Calculated properties

Compound; System; Functional; Remark; Result
Si-site vacancy close to the interface of a HfO2/SiO2 bilayer on Si(110); 2.7 Å into the Si from interface 4, the lower (110) face of Si against SiO2, at a site bonded to 4 Si; HSE06; "one site in one model; a nearby site is lower; a lower state of another sort isn't counted; not converged with the cell's size; this method missed its lab check"; "defect level (+1/0) above E_V of silicon 0.36 eV; E_c − E(+1/0), Si 0.76 eV; (+1/0) charge transition level above the a-HfO2 VBM 2.94 eV; separation between the amorphous HfO2 conduction-band edge and the +1/0 trap level, E_C − E_t 2.62 eV; (+1/0) charge transition level above the a-SiO2 VBM 3.95 eV; separation between the amorphous SiO2 conduction-band edge and the +1/0 trap level, E_C − E_t 3.53 eV"
O_i close to the Si(111)–SiO2 boundary; interface 2, 0.7 Å deep in Si, 2 bonded Si neighbours when charged 0, 2 when charged -2; r2SCAN; "one site in one model; one charge is only metastable; its rebonding leaves an atom further out short of a bond; the defect moves or rebonds away from this site; its depth differs with its charge; the same calculation in HSE06 missed its lab check"; "defect level (0/-1) above E_V of silicon 2.83 eV; defect level (0/-2) above E_V of silicon 1.96 eV"